Simulation summary

With r2SCAN meta-GGA, we obtain for K₂AgF₅ (space group P4/mmm) a computed bandgap of 0.00 eV. Calculations on HgF (space group I4/mmm) with LDA+SOC yield a computed lowest direct band-gap energy E_dir of 2.804 eV. Calculations on Sr₂OBr₂ (space group Ibam) with GGA-PBEsol yield a direction-averaged optical dielectric constant of 3.528 and an orientationally averaged refractive index in the long-wavelength limit of 1.878. With DFT-LDA, we obtain for Ti2ZrS4Se2 (space group P3m1) (+1% biaxial strain in the (0001) plane, other dimensions held) a density of states N(E) averaged over approximately E_F ± 0.2 eV of 0.252 states/eV per atom, an E_strain of 1.728 meV/atom and a ⟨σ_∥⟩ (tension positive) of 1.585 GPa. Calculations on HgCd₂Sn₂Te₅ (space group Imm2) with v2-sregTM yield a computed bandgap of 0.00 eV. With B3LYP, we obtain for Ca₂CdWO₆ (space group R3) a computed lowest direct band-gap energy E_dir of 5.077 eV. Calculations on Nb₃Ag₂ (space group Fmmm) with GGA-PBEsol (remark: doubtful: it relaxed to a cell whose proportions differ from the given one's by over 8%) yield a volume of 17.2 Å³/atom. With HSE06 hybrid DFT, we obtain for B₄CO₄ (space group I4̄) (at 10 gigapascals) a computed lowest direct band-gap energy E_dir of 7.391 eV. With GGA-PBEsol, we obtain for YInSc2Ga2N6 (space group Cm) a computed lowest direct band-gap energy E_dir of 1.739 eV. Calculations on RbScO2 (space group P63/mmc) (at 3 GPa) with r2SCAN meta-GGA yield a lowest q = 0 optical phonon frequency ν_opt (minus sign if imaginary) of 74.31 1/cm, a direction-averaged optical dielectric constant of 3.787, an orientationally averaged refractive index in the long-wavelength limit of 1.946 and a birefringence Δn (n_e − n_o) of -0.118. With GAM, we obtain for CsRb2BiF6 (space group R3) (+1% biaxial strain in the (0001) plane) a volume of 24.7 Å³/atom. With r²SCAN+rVV10, we obtain for NiCu2 (space group Cmcm) a volume of 10.9 Å³/atom.